DFT results

crystal & symmetry & system & functional & remark & result \\
\hline
sapphire (aluminium oxide) & - & O self-interstitial paired with a Hf-on-Al substitution, charge -1, atom: Hf with 7 O at 1.98 to 2.23 Å, part of the defect & HSE06 ΔSCF on r²SCAN geometries & such values missed their lab check, which had only other elements; the frozen core may make Hf's shifts 10 to 20% too large & ΔE$_{B}$(Hf 4f) relative to Hf_Al (q = +1) -1.71 eV \\
initially bare GaAs(110), after adsorbing 11.8 Br per nm² & - & reaction HBr(g) → Br(surface) + 1/2 H2(g), 1.35 nm² cell & rev-vdW-DF2//r²SCAN+rVV10 & r2SCAN+rVV10 missed its lab check on metals; a rebuilt layer, which a real surface needn't reach & cumulative average reaction energy up to this coverage, starting from zero -0.83 eV \\
Si–N bond cleavage by aqueous H$_{2}$F$_{3}$⁻ in the silicon nitride cluster model Si(NH$_{2}$)(OH)$_{2}$-NH$_{2}$ & - & associative pathway, 3 additional explicit waters, etchant concentration 1 mol/L & PBE0-D3(BJ)/SMD//B3LYP-D4 & this method missed its lab check; the change with temperature is unreliable; ωB97M-V's Si-N barriers are far below those from measured etch rates & log10 of the reaction rate per bond in 1/s from the Eyring equation at 80 °C with 1 M etchant 7.0 \\
Ru(0001)-(2×2) with 0.25 ML of O in hcp sites & - & surface Ru atom (bonded to 9 Ru, and to F of the adsorbate; 1.2 Å below the adsorbate-free surface's top heavy atom) beside intact adsorbed CH3F, adsorption density 0.99 nm⁻² & r²SCAN ΔSCF on r²SCAN+rVV10 geometries & its lab check passed, but had no case like this & E$_{B}$(Ru 3d5/2) (E$_{F}$ = 0, calibrated to one experimental line) 279.61 eV; ruthenium 3d5/2 core-electron binding energy shift (ΔCEBE) from the same level in the substrate -0.38 eV; initial-state contribution to the Ru 3d5/2 core-level shift relative to the substrate peak -0.32 eV; final-state contribution to the Ru 3d5/2 core-level shift relative to the substrate peak -0.06 eV \\
crystalline Ga(iPr-guan)3 & - & molecular crystal, sp. gr. P$\bar{1}$, Z(primitive) = 2, assumed isotypic with the In analogue & PBE0-D4//rev-vdW-DF2 & the same calculation in rev-vdW-DF2 missed its lab check on differences between like compounds; melting and decomposition are ignored; this method overstates metal-organics' vapor pressures, on average over tenfold & log₁₀(P$_{sat}$/Pa) at 25 °C -3.1; log₁₀(P$_{sat}$/Pa) at 175 °C 3.8; log₁₀(P$_{sat}$/Pa) at 225 °C 5.1; log₁₀(P$_{sat}$/Pa) at 275 °C 6.2; sublimation temperature T$_{sub}$ at a vapour pressure of 1 mmHg 399 K \\
gaseous WBr3I2 & - & - & ωB97X-D3(BJ) & - & magnitude of the dipole moment 0.69 D \\
polar Pca2_1 ZrO$_{2}$(111) slab between the (0001) faces of two ruthenium electrodes shorted together & - & 6 cation planes thick, hcp Ru strained to fit the film, abrupt single-domain model, polarization counted from cubic fluorite, with 1/2 O removed for each outermost cation at its top interface, polarized away from the top interface, at the interface that the polarization points away from & r²SCAN+rVV10 & not checked against measurements & surface density of contacts between the film's O and the electrode's Ru 6.6 per nm²; minimum d(O–Ru) across the interface (film O, electrode Ru) 2.07 Å; mean interfacial bond length between film O and electrode Ru 2.19 Å; surface density of contacts between the film's Zr and the electrode's Ru 35.0 per nm²; minimum d(Zr–Ru) across the interface (film Zr, electrode Ru) 2.76 Å; mean interfacial bond length between film Zr and electrode Ru 3.25 Å \\
m-zirconium oxide & - & Cr-on-Zr substitution, charge 0, spin 1, about C1 symmetry, nucleus: Zr with 7 O at 2.04 to 2.28 Å, 3.1 Å from the atom with the most spin & PBEsol on HSE06 geometries & hardly checked against measurements for such a metal; the isotropic part is numerically unsure by about 3 MHz; the isotropic part lacks core polarization & a$_{iso}$(⁹¹Zr) -11.7 MHz \\
silicon carbide & P6$_{3}$mc & Sc_Si at a 90° Si-core Shockley partial on the (0001) basal plane, 4H polytype, Burgers vector 1/3⟨1-100⟩, line along ⟨11-20⟩, glide plane (0001), core structure: glide set, with the double-period reconstruction, one defect per 12.3 Å of line & r2SCAN meta-GGA & this method missed its lab check in Si & binding energy to the dislocation in charge state -1 (positive = attractive) 1.48 eV; binding energy to the dislocation in charge state 0 (positive = attractive) 2.45 eV \\
clean (110) surface of molybdenum & - & band of the bend of CH bonded to two C and Mo (the lower in wavenumber of 2 such; one mode per cell) at the reacting site before the step C5H5* + H* → CpH (earlier: CpH dissociates at a bond to H), slab model with a cell area of 1.1 nm² & DFT (PBEsol) & such values missed their lab check in r2SCAN+rVV10 & harmonic frequency ω 646 cm⁻¹ \\
quartz-type germanium oxide & - & F-on-O substitution, total spin moment of 1 μB in the 0 charge state and 0 μB in the -1 charge state, with a metastable structure in the 0 charge state & DD-r²SCAN & one charge is never the lowest (negative U); it has rearranged away from the named sites; the carrier moves to other atoms on the way, and a lower barrier may exist; one vibration describes it poorly; such barriers missed their lab check, and real ones can be far lower & Marcus-theory energy barrier to hole capture, initial charge -1 0.63 eV \\
the second intermediate in the aqueous cleavage of the Si-Si bond of SiH(OH)-Si on an edge of a ten-atom cage cut from silicon and capped with H, as on a (100) face (a cluster model of silicon) by NH2O⁻ & - & 3 further explicit waters, etchant at 1 mol/L, associative path; at this point: with the bond broken and a new group on the center & ωB97M-V/SMD//B3LYP-D4 & - & IAO charge on the central Si atom 1.22 e; charge of the departing Si atom in the intrinsic atomic orbital basis -0.41 e \\